Q: What does r²SCAN+rVV10 give for K₂RhBr₂Cl₄ in I4/mmm?
A: The magnetic polarization J is 0.050 T and the spin polarization of the density of states at the Fermi level is -100 %.

Task: estimate the DFT-r2SCAN result for Au₂Al₂Sn in I4/mmm.
Answer: electric field gradient (EFG) Vzz at aluminum nuclei 0.26 ×10²¹ V/m², asymmetry parameter of the electric field gradient at Al 0.00, unsigned quadrupole coupling constant (QCC) of Al 0.929 MHz and highest Al NQR frequency 0.279 MHz

Task: estimate the DFT-r2SCAN result for BaMg₂Au₂ in I4/mmm.
Answer: elastic tensor component C11 69.5 GPa, elastic tensor component C12 38.6 GPa, elastic tensor component C13 38.5 GPa, elastic tensor component C33 65.0 GPa, elastic tensor component C44 22.7 GPa and elastic tensor component C66 20.5 GPa

Q: What does DFT-r2SCAN give for V₄CrNi in P4/mmm?
A: The shortest V–Cr bond length is 2.52 Å and the shortest V–Ni bond length is 2.53 Å.